Calculated properties

Crystal, Space group, System, Functional, ³⁵Cl quadrupole coupling constant [MHz], Voronoi spin population of the atom [electrons]
4H-SiC, P63mc, "Cl on C's site next to interstitial H, 4H polytype, charge -1, spin 1/2, on the hexagonal site of C, about C1 symmetry, nucleus: Cl with 3 Si at 2.15 to 2.47 Å, part of the defect, 2.47 Å from the atom with the most spin", r²SCAN on HSE06 geometries, -18.4, 0.019